Calculated properties

crystal; space group; method; ρ_calc [g/cm3]; energy above the convex hull of competing phases [meV per atom]; cohesive energy (E_coh) [eV/atom]; electronic DOS g(EF) [per eV per atom]
Ti3TaO8; P-4m2; r2SCAN; 5.27; 10; 6.96; 0.22